Calculated properties

formula & space group & system & theory & remark & nuclear quadrupole coupling constant CQ of ⁴⁷Ti [MHz] \\
\hline
2H-aluminum nitride & - & complex formed by an yttrium-for-aluminum substitution and a titanium-for-aluminum substitution, charge -1, spin 1, about Cs symmetry, nucleus: Ti with 5 N at 2.04 to 2.69 Å, part of the defect and with the most spin & DD-PBE0 on HSE06 geometries & not checked against measurements & 9.10 \\
rutile titania & P42/mnm, #136 & nickel-for-titanium substitution, charge +1, spin 1/2, about C1 symmetry, nucleus: Ti with 6 O at 1.80 to 2.19 Å, 2.19 Å from the atom with the most spin & DD-PBE0 on HSE06 geometries & not checked against measurements; this charge is never the stable one; the ground state is unsure & 32.0 \\